First-principles data

According to learned potential, on a structure that it relaxed and DFT didn't, tetragonal Ir5FeMg2B2(110) surface in P4/mbm has an adsorption energy of S by a learned potential, on a structure that it relaxed and DFT didn't of -2.85 eV.
At the learned potential, on a structure that it relaxed and DFT didn't level, the (111) surface of Hf6Fe16Si7 in Fm-3m (slab: large) shows an adsorption energy of S by a learned potential, on a structure that it relaxed and DFT didn't of -3.48 eV.